Calculations on Mn3Fe3PdNi [Cmcm] (at 3 GPa) with PBEsol yield a longest center-to-vertex distance in the Ni coordination polyhedron of 2.426 Å and a (V − V_0)/V_0 of -1.532 %.

Calculations on NiPtTe10 [C2/m] (+1% biaxial strain in the (001) plane) with r2SCAN yield a longest center-to-vertex distance in the Ni coordination polyhedron of 2.665 Å and a (001) out-of-plane strain of -0.695 %.

Calculations on Hf2NiSi2 [C2/m] (+2.4% biaxial strain in the (001) plane) with r2SCAN yield a longest center-to-vertex distance in the Ni coordination polyhedron of 2.366 Å and a (001) out-of-plane strain of -2.107 %.

Calculations on Ni2AgCu2Al5 [C2/m] (+2.4% biaxial strain in the (010) plane) with r2SCAN yield a longest center-to-vertex distance in the Ni coordination polyhedron of 2.854 Å and a (010) out-of-plane strain of -1.519 %.

With r2SCAN, we obtain for NiVO4 [Imma] (-1.2% biaxial strain in the (001) plane) a longest center-to-vertex distance in the Ni coordination polyhedron of 2.092 Å and a (001) out-of-plane strain of 0.733 %.

Calculations on Co4NiPt4Cu [Cm] (at 3 GPa) with PBEsol yield a longest center-to-vertex distance in the Ni coordination polyhedron of 2.762 Å and a (V − V_0)/V_0 of -1.206 %.

With r2SCAN, we obtain for HfNi3Si4 [Pm] (-1.5% biaxial strain in the (010) plane) a longest center-to-vertex distance in the Ni coordination polyhedron of 2.501 Å and a (010) out-of-plane strain of 1.607 %.

Calculations on CrNi3 [Pmmm] (+1.5% biaxial strain in the (001) plane) with PBEsol yield a longest center-to-vertex distance in the Ni coordination polyhedron of 2.489 Å and a (001) out-of-plane strain of -1.013 %.

With r2SCAN, we obtain for Y2NiPdAs2 [Pmc2_1] (-0.8% uniaxial strain along [010]) a longest center-to-vertex distance in the Ni coordination polyhedron of 2.328 Å and an average lateral strain of 0.307 %.

With PBEsol, we obtain for Co21NiPt2 [Immm] (at 3 GPa) a longest center-to-vertex distance in the Ni coordination polyhedron of 2.480 Å and a (V − V_0)/V_0 of -1.169 %.

Calculations on LaNiO3 [Imma] (-1.5% biaxial strain in the (001) plane) with r2SCAN yield a longest center-to-vertex distance in the Ni coordination polyhedron of 1.928 Å and a (001) out-of-plane strain of 1.454 %.

Calculations on Sc7Ni2Te2 [Imm2] (-3% uniaxial strain along [100]) with r2SCAN yield a longest center-to-vertex distance in the Ni coordination polyhedron of 3.041 Å and an average lateral strain of 0.877 %.

Calculations on Ti2Ni2SiGe [P2_1/m] (at 4 GPa) with r2SCAN yield a longest center-to-vertex distance in the Ni coordination polyhedron of 2.961 Å and a (V − V_0)/V_0 of -2.120 %.

Calculations on Ni5Al6 [Immm] (+1% biaxial strain in the (001) plane) with r2SCAN yield a longest center-to-vertex distance in the Ni coordination polyhedron of 2.910 Å and a (001) out-of-plane strain of -0.619 %.

With PBEsol, we obtain for MnCoNi2 [Pmmm] (-1.5% biaxial strain in the (001) plane) a longest center-to-vertex distance in the Ni coordination polyhedron of 2.550 Å and a (001) out-of-plane strain of 1.004 %.

Calculations on Mn6Fe3Co2Ni [Cm] (+1% biaxial strain in the (001) plane) with r2SCAN yield a longest center-to-vertex distance in the Ni coordination polyhedron of 2.478 Å and a (001) out-of-plane strain of -0.817 %.

With r2SCAN, we obtain for Zr3NiO [Cmcm] (+1.5% biaxial strain in the (010) plane) a longest center-to-vertex distance in the Ni coordination polyhedron of 2.669 Å and a (010) out-of-plane strain of -1.178 %.

With r2SCAN, we obtain for ScNiAl2 [Cmcm] (+2.4% uniaxial strain along [100]) a longest center-to-vertex distance in the Ni coordination polyhedron of 2.956 Å and an average lateral strain of -0.769 %.

With r2SCAN, we obtain for MoNiAg2Al6 [Amm2] a longest center-to-vertex distance in the Ni coordination polyhedron of 2.854 Å.

With PBEsol, we obtain for Co6PtNi [C2/m] (-1.2% uniaxial strain along [100]) a longest center-to-vertex distance in the Ni coordination polyhedron of 2.476 Å and an average lateral strain of 0.398 %.

With HSE06, we obtain for wolframite-type NiMoO4 (+0.8% uniaxial strain along [010]) a longest center-to-vertex distance in the Ni coordination polyhedron of 2.120 Å and an average lateral strain of -0.239 %.

Calculations on PdNi3B2 [Fmm2] (-1% uniaxial strain along [100]) with r2SCAN yield a longest center-to-vertex distance in the Ni coordination polyhedron of 2.216 Å and an average lateral strain of 0.296 %.

Calculations on MnPt4CoNi3 [Imm2] (+2% biaxial strain in the (001) plane) with PBEsol yield a longest center-to-vertex distance in the Ni coordination polyhedron of 2.791 Å and a (001) out-of-plane strain of -1.523 %.

With r2SCAN+D3(BJ), we obtain for C8H5NiS5 [P2_1] (at 6 GPa) a longest center-to-vertex distance in the Ni coordination polyhedron of 2.110 Å and a (V − V_0)/V_0 of -19.74 %.

With r2SCAN, we obtain for VNi2Si [P21/m] (at 10 GPa) a longest center-to-vertex distance in the Ni coordination polyhedron of 2.702 Å and a (V − V_0)/V_0 of -4.199 %.

Calculations on ZnNi5 [Cmmm] (-1.5% uniaxial strain along [100]) with PBEsol yield a longest center-to-vertex distance in the Ni coordination polyhedron of 2.508 Å and an average lateral strain of 0.588 %.

With r2SCAN, we obtain for Pt2Mo-type VNi2 [Immm] a longest center-to-vertex distance in the Ni coordination polyhedron of 2.535 Å.

With r2SCAN, we obtain for orthorhombic NiGe [Pnma] (-1.5% uniaxial strain along [001]) a longest center-to-vertex distance in the Ni coordination polyhedron of 2.782 Å and an average lateral strain of 0.451 %.

Calculations on Fe2CoNiGe8 [Immm] (-0.8% biaxial strain in the (010) plane) with PBEsol yield a longest center-to-vertex distance in the Ni coordination polyhedron of 2.314 Å and a (010) out-of-plane strain of 0.193 %.

Calculations on Ti4CoNiAl5 [Pm] (-1% biaxial strain in the (010) plane) with r2SCAN yield a longest center-to-vertex distance in the Ni coordination polyhedron of 2.554 Å and a (010) out-of-plane strain of 0.787 %.

With PBEsol, we obtain for Co2PtNi [Pmma] (at 4 GPa) a longest center-to-vertex distance in the Ni coordination polyhedron of 2.672 Å and a (V − V_0)/V_0 of -1.569 %.

Calculations on AlNi [C2/m] (+3% biaxial strain in the (001) plane) with r2SCAN yield a longest center-to-vertex distance in the Ni coordination polyhedron of 2.859 Å and a (001) out-of-plane strain of -1.746 %.